Q: What does B3LYP-D4/C-PCM give for the second intermediate in the aqueous cleavage of the Ge-O bond of GeCl2(OH)-OGeH3 (a cluster model of GeO2) by HF2⁻ (3 further explicit waters, etchant at 1 mol/L, associative path; at this point: adduct)?
A: The Ge-O bond distance (bond to the leaving group) is 1.954 Å.

Task: estimate the B3LYP-D4/C-PCM result for the first saddle point along the Ge–O bond-breaking path for GeCl<sub>2</sub>(OH)-OGeH<sub>3</sub> (GeO<sub>2</sub> cluster model) + F⁻ in water (3 further explicit waters, etchant at 1 mol/L, associative path; at this point: Ge-F forms).
Answer: Ge-O bond distance (bond to the leaving group) 1.753 Å, imaginary frequency (absolute value) 103 cm^-1, interatomic distance r(Ge-F) for the developing bond 2.629 Å and entering group–reaction centre–leaving group angle 80 degrees